Simulation summary

W_i in c-BP was studied in HSE06 (remark: a lower state may be missing; unreliable, as a larger cell changes the relaxation energy greatly; this method missed its lab check on levels), where its ⟨ħω⟩ (e⁻ capture, initial q = +1) equals 28 meV.